Simulation summary

The (101) surface of Hf3Zn2 [P4/mmm] (12.7 Å film) was studied in r2SCAN, where its calculated energy band gap equals 0.00 eV.
Within PBEsol, NbCrGaC [P63mc] is found to have a density of electronic states g(E) within roughly 0.4 eV on either side of the Fermi level of 0.662 states/eV per atom.
Zn substituting for Cu in Rh2CuSi [Fm-3m] (1 in 8) was studied in r2SCAN, where its unit-cell parameter a equals 5.845 Å, its avg. dopant–NN distance (8 neighbors) equals 2.524 Å and its ΔV/V (per-atom volumes) equals 0.293 %.
Substitutional lithium on the hafnium site (LiHf) in rock-salt HfN [Fm3̄m] (25% Li) was studied in MS-PBEl, where its density of electronic states g(E) within roughly 0.4 eV on either side of the Fermi level equals 0.116 states/eV per atom.
Within r2SCAN, substitutional silver on the rhodium site (AgRh) in FeInRh₂ [Fm3̄m] (1 in 16) is found to have a substitution energy of 1.41 eV.
Within PBEsol, substitutional tellurium on the antimony site (TeSb) (next to 1 Al and 3 Ga) in Al₃As₆Ga₅Sb₂ [Pm] (1 in 4) is found to have a substitution energy of 0.27 eV.
AuZn₅ (101̄0) [P6̄2m] (8.2 Å film) was studied in vdW-DF2 (remark: doubtful: it includes the strain energy of another functional's geometry), where its surface energy per unit area equals 0.40 J/m².
RbS₄TlY₂ [P6̄m2] was studied in PBEsol, where its ΘD (elastic) equals 268.7 K.